Calculated properties

At the r²SCAN+rVV10 level, a C atom (bonded to 3 H and Pt, and to W of the surface) of intact adsorbed Pt(MeCp)Me3 on uncovered (110) face of tungsten (at a coverage of 0.88/nm²) (remark: partly dissociated, with a bond stretched by over 18%; at best metastable, as a reacted form is lower) shows a minimum C–H bond length of 1.09 Å, a distance from C to its farthest bonded H neighbor of 1.16 Å, an interatomic distance between bonded C and Pt atoms of 2.10 Å, a C–W(surf) bond length of 2.45 Å and a Δz above the uppermost heavy atom of the adsorbate-free surface of 2.6 Å.